DFT results

ordered NbRhSn0.5Ge0.5 in Pm by r2SCAN -> V/N 18.5 Å³/atom
Sn3IrNi2Sc3 in P-62m by r2SCAN -> V/N 18.2 Å³/atom
Ru5W2TiB2 in P4/mbm by r2SCAN -> V/N 12.6 Å³/atom
Ba2Ga5Ge3 in P-4m2 by r2SCAN -> V/N 22.9 Å³/atom